Q: What does r2SCAN+rVV10 give for rhombohedral AsGaInP [R3m] (at 300 K)?
A: The upper cut-off frequency enclosing 50% of the integrated spectral thermal conductivity κ(ω) for 100 nm grains is 64 cm^-1 and the upper cut-off frequency enclosing 90% of the integrated spectral thermal conductivity κ(ω) for 100 nm grains is 132 cm^-1.